Computed values

Crystal	Symmetry	Functional	Volume [Å³/atom]
GaReO5	P212121	r²SCAN	16